Within DFT (r2SCAN), an O atom (bonded to 3 In and 1 Zn; 2.92 Å from the defect) at an O vacancy with two H 4.3 Å away (charge 0; as two H on metals; the missing O was bonded to 4 In; the metals nearest to the vacant site are In at 2.2 Å, In at 2.7 Å, In at 2.7 Å, In at 2.9 Å and Zn at 3.0 Å) in amorphous In-Zn oxide (In:Zn = 1:2) (remark: such values missed their lab check; a learned potential made the glass; includes a lasting rearrangement of the glass) is found to have an oxygen-17 quadrupolar coupling C_Q of 2.60 MHz and a quadrupolar asymmetry parameter ηQ of 0.53.
Within LAK on r2SCAN geometries, an O atom (bonded to 1 In and 2 Ga; 2.43 Å from the defect) at interstitial H (charge -1; as a hydroxyl; nearest metals Ga at 2.3 Å, Ga at 2.5 Å, Ga at 2.6 Å, Ga at 2.7 Å and Ga at 2.9 Å) in a-InGaO (In:Ga = 1:5) (remark: such values missed their lab check; a learned potential made the glass; metals trap two of the electrons, and in HSE06 such forms are almost never as stable as charge +1; includes a lasting rearrangement of the glass) is found to have an oxygen-17 quadrupolar coupling C_Q of 4.34 MHz.
Within DFT (r2SCAN), an O atom (bonded to 1 Ga and 2 Zn; 3.91 Å from the defect) at interstitial H (charge +1; as a hydroxyl; nearest metals Ga at 2.3 Å, Ga at 2.6 Å, Ga at 2.7 Å, Ga at 3.1 Å and Ga at 3.3 Å) in amorphous Ga-Zn oxide (Ga:Zn = 2:1) (remark: such values missed their lab check; a learned potential made the glass; includes a lasting rearrangement of the glass) is found to have an oxygen-17 quadrupolar coupling C_Q of 3.78 MHz and a quadrupolar asymmetry parameter ηQ of 0.51.
Within r2SCAN with semicore states, an O atom (bonded to 1 In and 3 Zn at 1.93 to 2.11 Å) in amorphous InGaZnO_x (In/Ga/Zn molar ratio 2/1/3) (melt-quench model no. 3, without defects) (remark: such values missed their lab check; a learned potential made the glass) is found to have an oxygen-17 quadrupolar coupling C_Q of 2.22 MHz.
An O atom (bonded to 3 In; 2.61 Å from the defect) at two interstitial H from a split H2 (charge 0; as one H on metal and a hydroxyl; the metals nearest to either H are In at 1.8 Å, Zn at 2.3 Å, In at 2.6 Å, In at 2.8 Å and In at 3.2 Å) in a-InZnO (In:Zn = 5:1) was studied in DFT (r2SCAN) (remark: such values missed their lab check; a learned potential made the glass), where its oxygen-17 quadrupolar coupling C_Q equals 4.54 MHz and its quadrupolar asymmetry parameter ηQ equals 0.49.
An O atom (bonded to 1 In and 2 Ga at 1.88 to 2.26 Å) (the lower in coupling of 2 such) in a-InGaO (In:Ga = 1:1) (melt-quench model no. 5, without defects) was studied in LAK on r2SCAN geometries (remark: such values missed their lab check; a learned potential made the glass), where its oxygen-17 quadrupolar coupling C_Q equals 2.98 MHz.
An O atom (bonded to 2 In and 1 Ga; 3.35 Å from the defect) at an O vacancy with one H 2.4 Å away (charge -1; as H on metal; the missing O was bonded to 2 Ga and 1 Zn; the metals nearest to the vacant site are Zn at 1.4 Å, Ga at 1.4 Å, Ga at 2.0 Å, Zn at 3.4 Å and Zn at 3.7 Å) in melt-quenched amorphous InGaZnO4 (quench rate 3 K/ps) was studied in DFT (r2SCAN) (remark: such values missed their lab check; a learned potential made the glass; it may ionize in a larger cell; metals trap two of the electrons, and in HSE06 such forms are almost never as stable as charge +1), where its oxygen-17 quadrupolar coupling C_Q equals 3.46 MHz and its quadrupolar asymmetry parameter ηQ equals 0.34.
Within HSE06 on r2SCAN geometries, an O atom (bonded to 3 In; 1.49 Å from the defect) at interstitial H (charge +1; as a hydroxyl; nearest metals In at 2.4 Å, In at 2.4 Å, In at 2.8 Å, In at 2.9 Å and In at 2.9 Å) in a-InGaO (In:Ga = 3:1) (remark: such values missed their lab check; a learned potential made the glass) is found to have an oxygen-17 quadrupolar coupling C_Q of 4.40 MHz.
An O atom (bonded to 1 In and 3 Zn at 1.93 to 2.15 Å) in amorphous In-Ga-Zn oxide (In:Ga:Zn = 3:1:1) (defect-free, quenched sample 6) was studied in LAK on r2SCAN geometries (remark: such values missed their lab check; a learned potential made the glass), where its oxygen-17 quadrupolar coupling C_Q equals -1.47 MHz.
An O atom (bonded to 3 Ga; 3.91 Å from the defect) at interstitial H (charge -1; as a hydroxyl; nearest metals Ga at 2.4 Å, Ga at 2.6 Å, Ga at 3.0 Å, Ga at 3.4 Å and Ga at 3.4 Å) in a-Ga2O3 was studied in HSE06 on r2SCAN geometries (remark: such values missed their lab check; a learned potential made the glass; metals trap two of the electrons; includes a lasting rearrangement of the glass), where its oxygen-17 quadrupolar coupling C_Q equals 5.52 MHz.
Within LAK on r2SCAN geometries, an O atom (bonded to 1 In, 2 Ga and 1 Zn; 2.80 Å from the defect) at an O vacancy holding one H (charge +1; as H on metal; the missing O was bonded to 2 In and 1 Ga; nearest metals Ga at 1.9 Å, In at 1.9 Å, In at 2.5 Å, Ga at 2.9 Å and Zn at 3.0 Å) in amorphous In-Ga-Zn oxide (In:Ga:Zn = 2:3:1) (remark: such values missed their lab check; a learned potential made the glass) is found to have an oxygen-17 quadrupolar coupling C_Q of 2.94 MHz.
An O atom (bonded to 2 In and 1 Ga; 3.25 Å from the defect) at an O vacancy holding two H (charge +2; as one H on metal and a hydroxyl; the missing O was bonded to 1 In and 2 Ga; nearest metals Ga at 1.8 Å, Ga at 2.0 Å, In at 2.6 Å, In at 3.3 Å and In at 3.3 Å) in amorphous In-Ga oxide (In:Ga = 2:1) was studied in LAK on r2SCAN geometries (remark: such values missed their lab check; a learned potential made the glass; includes a lasting rearrangement of the glass), where its oxygen-17 quadrupolar coupling C_Q equals 4.67 MHz.